Q: What does PET-OMat-S (machine-learned potential) give for Ag2CdSnSe3Te (Amm2)?
A: The G_Hill is 11.41 GPa, the Young's modulus (Voigt–Reuss–Hill average) is 31.20 GPa, the highest Gamma-point phonon wavenumber of the calculated cell is 210.7 cm-1, the energy difference ΔE with respect to the Cm ordered configuration is 27.30 meV/atom, the Poisson's ratio (Voigt–Reuss–Hill average) is 0.367 and the longitudinal sound velocity vl (polycrystalline) is 3.141 km/s.

Q: What does PBEsol give for Ba2CaSeO6 (Fm-3m)?
A: The G_Hill is 71.82 GPa, the Young's modulus (Voigt–Reuss–Hill average) is 180.3 GPa, the C11 is 231.4 GPa, the C12 is 68.15 GPa and the C44 is 65.93 GPa.

Task: estimate the PET-OMat-S (machine-learned potential) result for Ti8Ru3Pd (P4/mmm).
Answer: G_Hill 69.64 GPa, Young's modulus (Voigt–Reuss–Hill average) 181.1 GPa, C11 267.6 GPa, C12 96.23 GPa, C13 105.9 GPa and C33 215.6 GPa

Q: What does MACE-MPA-0 (machine-learned potential) give for BaFe2SnO6 (P4/mmm)?
A: The G_Hill is 36.77 GPa, the Young's modulus (Voigt–Reuss–Hill average) is 102.0 GPa, the C11 is 169.3 GPa, the C12 is 155.9 GPa, the C13 is 113.5 GPa and the C33 is 253.6 GPa.

Task: estimate the PET-OMAD-S (machine-learned potential) result for YAg2Ga2 (I4/mmm).
Answer: G_Hill 30.12 GPa, Young's modulus (Voigt–Reuss–Hill average) 81.39 GPa, C11 106.9 GPa, C12 82.11 GPa, C13 77.77 GPa and C33 134.7 GPa

Q: What does SevenNet-0 (machine-learned potential) give for ordered Hg0.5Mg0.5Se0.5Te0.5 (P3m1)?
A: The G_Hill is 10.70 GPa, the Young's modulus (Voigt–Reuss–Hill average) is 29.33 GPa, the C11 is 50.70 GPa, the C12 is 31.87 GPa, the C13 is 28.86 GPa and the C33 is 58.91 GPa.

Q: What does PBEsol give for Cs2ScI5 (P4/mmm)?
A: The G_Hill is 4.30 GPa, the Young's modulus (Voigt–Reuss–Hill average) is 11.22 GPa, the C11 is 18.53 GPa, the C12 is 1.73 GPa and the C13 is 4.19 GPa.

Q: What does PET-OMAD-S (machine-learned potential) give for NbRh2Al5 (Cm)?
A: The G_Hill is 57.80 GPa, the Young's modulus (Voigt–Reuss–Hill average) is 152.6 GPa, the Poisson's ratio (Voigt–Reuss–Hill average) is 0.320, the longitudinal sound velocity vl (polycrystalline) is 6.000 km/s, the transverse elastic wave velocity in the polycrystal is 3.088 km/s and the elastic-constant Debye temperature TD is 418.9 K.

Q: What does SevenNet-0+D3(BJ) (machine-learned potential) give for HfTi2SiO8 (Immm)?
A: The G_Hill is 99.43 GPa, the Young's modulus (Voigt–Reuss–Hill average) is 259.2 GPa, the Poisson's ratio (Voigt–Reuss–Hill average) is 0.303, the longitudinal sound velocity vl (polycrystalline) is 7.807 km/s, the transverse elastic wave velocity in the polycrystal is 4.147 km/s and the elastic-constant Debye temperature TD is 634.1 K.

Q: What does PET-OMat-S (machine-learned potential) give for Zr4TiMoN6 (Amm2)?
A: The G_Hill is 126.3 GPa, the Young's modulus (Voigt–Reuss–Hill average) is 322.5 GPa, the Poisson's ratio (Voigt–Reuss–Hill average) is 0.277, the longitudinal sound velocity vl (polycrystalline) is 7.512 km/s, the transverse elastic wave velocity in the polycrystal is 4.175 km/s and the elastic-constant Debye temperature TD is 616.6 K.

Task: estimate the vdW-DF2 result for magnesium boron nitride (P4/mmm).
Answer: G_Hill 60.70 GPa, Young's modulus (Voigt–Reuss–Hill average) 154.2 GPa, C11 260.5 GPa, C12 11.43 GPa and C13 51.63 GPa

Q: What does MACE-MPA-0 (machine-learned potential) give for Co3Zn2B2 (Cmmm) (on the lattice of Co3Al2B2)?
A: The G_Hill is 86.40 GPa, the Young's modulus (Voigt–Reuss–Hill average) is 228.6 GPa, the Poisson's ratio (Voigt–Reuss–Hill average) is 0.323, the longitudinal sound velocity vl (polycrystalline) is 6.405 km/s, the transverse elastic wave velocity in the polycrystal is 3.274 km/s and the elastic-constant Debye temperature TD is 512.3 K.

Task: estimate the PBEsol result for ordered TlCd0.5Zn0.5F3 (Fm-3m).
Answer: G_Hill 21.68 GPa, Young's modulus (Voigt–Reuss–Hill average) 59.46 GPa, C11 125.8 GPa, C12 52.44 GPa and C44 15.02 GPa

Q: What does MACE-MPA-0 (machine-learned potential) give for Hf3Ni4Zn2 (C2/m)?
A: The G_Hill is 38.24 GPa, the Young's modulus (Voigt–Reuss–Hill average) is 103.8 GPa, the Poisson's ratio (Voigt–Reuss–Hill average) is 0.358, the longitudinal sound velocity vl (polycrystalline) is 3.973 km/s, the transverse elastic wave velocity in the polycrystal is 1.868 km/s and the elastic-constant Debye temperature TD is 252.9 K.

Task: estimate the MACE-MPA-0 (machine-learned potential) result for KLiHgAs (R3m).
Answer: G_Hill 9.00 GPa, Young's modulus (Voigt–Reuss–Hill average) 23.40 GPa, C11 47.82 GPa, C12 18.03 GPa, C13 9.39 GPa and C33 22.42 GPa

Q: What does MACE-MPA-0 (machine-learned potential) give for Pd4Ag5 (Immm)?
A: The G_Hill is 39.47 GPa, the Young's modulus (Voigt–Reuss–Hill average) is 105.8 GPa, the Poisson's ratio (Voigt–Reuss–Hill average) is 0.340, the longitudinal sound velocity vl (polycrystalline) is 3.915 km/s, the transverse elastic wave velocity in the polycrystal is 1.927 km/s and the elastic-constant Debye temperature TD is 251.8 K.